cation-codoped polar orthorhombic Hf0.5Zr0.5O2 containing Lu (3.12% of cation sites) and Ta (3.12% of cation sites), stress-free, one quasi-random Hf15Zr15LuTaO64 cell, uniform polarization reversal with oxygen crossing the cation planes, through Pbcm; r2SCAN+rVV10; average displacement of the anions with respect to the cations 0.693 Å; effective anion charge averaged over the switching path -2.03 e
one Zn atom on free-standing monolayer 1T-TiS2 with two S vacancies, one in each face and as close as they can be; r2SCAN+rVV10 (remark: this method missed its lab check; the empty opening is metastable); binding energy at the global-minimum site with respect to the free atom, positive if bound 1.14 eV; energy at the top of the pass-through barrier, relative to the atom far from the sheet -0.19 eV; energy relative to bulk Zn at its deepest site 0.55 eV; energy at the through-sheet saddle point with respect to bulk zinc 1.50 eV; energy change from an adatom on the pristine sheet to the most stable site 0.00 eV; energy of the penetration transition state referenced to the adatom on the pristine sheet 0.95 eV
Σ35 (513)[11-2] symmetric tilt grain boundary in bcc Ta; PBEsol + Landauer transport (remark: the same calculation in r2SCAN missed its lab check; may depend on the cell's size); AR 0.944 fΩ m²; mean electron reflection probability 62.6 %; area-normalised Landauer conductance, G/A 0.6635 ×10¹⁵ S/m²
first intermediate in the aqueous cleavage of the Si-Si bond of SiF-Si across the dimer of a nine-atom cage cut from Si(100) and capped with H (a cluster model of silicon) by HF, 3 further explicit waters, etchant at 1 mol/L, associative path; at this point: adduct; ωB97M-V/SMD//B3LYP-D4; WBI of the Si–Si bond to the leaving group 0.91; central Si atomic charge (IAO) 0.79 e; IAO charge on the leaving Si -0.01 e
Pd-substituted tetragonal MoSi2(112) (Si-terminated, one Si → Pd, site depth 4.4 Å); r2SCAN+rVV10 on rescaled rev-vdW-DF2 geometries (remark: the same calculation in rev-vdW-DF2 missed its lab check on pure metals); substitution energy of Pd for Si relative to bulk Pd and bulk Si 2.44 eV
amorphous Al2O3 with 7.2×10¹⁴ OH/cm², reaction O-H* + MoCl5 → O-MoCl4* + HCl at a full inhibitor layer of phenol (bound by phenol + OH* → C6H5O* + H2O; 3.6 per nm²), 1.11 nm² cell; rev-vdW-DF2//r2SCAN+rVV10 (remark: not checked against measurements; from a constrained structure, not a true saddle; one patch of a glass that a learned potential made; the slab has a lower form); ETS − E(separated reactants) 1.64 eV; Ea from the adsorbed state 2.27 eV; ΔE‡ shift of the TS level by the inhibitor (inhibited − uninhibited, best site on each) 2.66 eV
amorphous InGaZnO4 quenched at 270 K/ps, Ga atom (bonded to 4 O; 3.82 Å from the defect) at interstitial H (charge +1; as a hydroxyl; nearest metals Ga at 2.4 Å, Zn at 2.6 Å, Ga at 2.6 Å, In at 2.7 Å and In at 2.7 Å); HSE06 on r2SCAN geometries (remark: such values missed their lab check; a learned potential made the glass); NQCC C_Q for Ga-71 16.2 MHz
(Y,Ta)-codoped HfO2 in the non-polar Pbcn phase, with Y on 6.25% and Ta on 6.25% of cation sites, stress-free, one quasi-random Hf28Y2Ta2O64 cell; DFT (LDA) (remark: not checked against measurements); total energy relative to the ferroelectric orthorhombic phase (Pca21) 117.9 meV per formula unit